crystal; space group; case; functional; remark; result
rhombohedral ordered Cd0.5Hg0.5Se0.5Te0.5(11-20) surface; R3m, #160; 8.9 Å film; DFT-r2SCAN; -; "average nearest-neighbor distance 2.652 Å; film thickness (nucleus to nucleus) 7.493 Å; shortest interatomic distance 2.595 Å"
ordered Hf0.6Ti0.4S2; -; chlorine atom occupying a sulfur lattice site (Cl_S) (site 3 of 5) in a sheet, 1 in 20; DFT-r2SCAN; -; workfunction 5.49 eV
monoclinic ordered Ta0.5Nb0.5S2; C2/m, #12; -; r2SCAN+D3(BJ); -; volume 19.2 Å^3/atom
Fe2SN3; Pm; -; DFT-HSE06; doubtful: it relaxed to a cell whose proportions differ from the given one's by over 8%; "DOS within ~0.4 eV of EF 0.196 states/eV per atom; DOS spin polarization near EF 22.99 %; maximum local spin moment 1.055 μB"
cubic Sc1 Zn2 Zr1(110) surface; Fm-3m, #225; 7.0 Å film; DFT (LDA); -; surface energy per unit area 1.72 J m-2
orthorhombic ordered Zr0.4Ti0.6N; Immm, #71; -; DFT-HSE06; -; computed energy band gap 0.00 eV
LiLuSTe; P3m1; (11-20) surface, 10.2 Å film; PET-OMAD-S+D3(BJ) (machine-learned potential); -; surface energy per unit area 0.81 J m-2
SrPbScBiO6; R3; -; MVS; -; average electron effective mass 0.65 m_e
monoclinic As2 B3 Ga2 N3; Cm, #8; -; WC; -; DOS within ~0.4 eV of EF 0.154 states/eV per atom
WC-type ZrSe; -; neutral antisite selenium on the zirconium sublattice (Se_Zr), 54-atom cell; DFT-r2SCAN; -; DOS within ~0.4 eV of EF 0.251 states/eV per atom
tetragonal Al1 Mo1 Pd6; P4/mmm, #123; lead atom occupying a molybdenum lattice site (Pb_Mo), 1 in 4; DFT-PBEsol; -; "DOS within ~0.4 eV of EF 0.631 states/eV per atom; total spin moment per cell 0.000 μB; maximum local spin moment 0.000 μB; DOS spin polarization near EF 10.45 %"
tetragonal Cr1 N2 Ni1; I-42d, #122; neutral chromium-site vacancy (V_Cr), 32-atom cell, from the pure elements; DFT-r2SCAN; doubtful: it includes the strain energy of another functional's geometry; E_form 4.78 eV